Simulation summary

compound  symmetry  functional  theoretical energy gap [eV]
PtOF₂  P2₁/c  r2SCAN+rVV10  1.2